compound & space group & functional & remark & computed band gap [eV] \\
\hline
Zn$_2$ScAsO$_6$ & C2/c & DFT-HSE06 & - & 4.2 \\
Hf$_2$ON$_2$ & C2/c & DFT-r2SCAN & - & 2.6 \\
Tl$_2$BaThSe$_4$ & P2/m & DFT-HSE06 & - & 1.8 \\
Rb2GdErS4 & P-3m1 & DFT-HSE06 & 4f levels left out & 3.2 \\
NH4FePO4·H2O & Pc & DFT-HSE06 & - & 4.1 \\
K$_2$LaPuO$_4$ & P2/m & r²SCAN+U & - & 1.8 \\
Ba$_2$ZnGa$_3$ & Fmmm & DFT-r2SCAN & - & 0.0 \\
Na$_5$IrO$_6$ & C2/m & DFT-r2SCAN & - & 0.0 \\
LiSrCoF$_6$ & P2$_1$/c & DFT-HSE06 & - & 4.3 \\
Hf$_{10}$CrSb$_5$ & I422 & DFT-r2SCAN & - & 0.0 \\
Ca$_{11}$Cu$_4$In$_9$ & Cmmm & DFT-r2SCAN & - & 0.0 \\
ordered Rb$_{0.5}$Li$_{0.5}$CeS$_2$ & Cmcm & r²SCAN+rVV10 & - & 0.4 \\
Sr3CoMn2O9 & C2/m & DFT-HSE06 & - & 0.0 \\
Li$_2$SbBS$_4$ & Pmn2$_1$ & DFT-r2SCAN & - & 1.4 \\
Cs3BaMn2Br9 & P-3m1 & DFT-HSE06 & - & 4.9 \\
CsBrF4 & C2/c & DFT-HSE06 & - & 5.4 \\
BaAl$_3$ & Pmma & DFT-r2SCAN & - & 0.0 \\
SrMoNiP$_2$ & I-4m2 & DFT-r2SCAN & - & 0.0 \\
ThPuH$_5$ & P4/mmm & DFT-HSE06 & - & 0.0 \\
Ag$_2$MgSnTe$_4$ & I-42m & DFT-HSE06 & - & 0.8 \\
Sr$_4$Y$_2$Cu$_4$Fe$_2$O$_{15}$ & Fmmm & r²SCAN+U & - & 0.0 \\
Bi$_2$ZnFeO$_6$ & P4mm & r²SCAN+U & - & 0.0 \\
SrCuN & C2/c & DFT-HSE06 & - & 1.4 \\
Ag$_3$CrCl$_8$ & C222 & r²SCAN+U+rVV10 & - & 0.0 \\